Task: estimate the r²SCAN+U result for CsCoMn2O6 (C2/m) (remark: the magnetic order is undecided).
Answer: net magnetization 0.60 μB per atom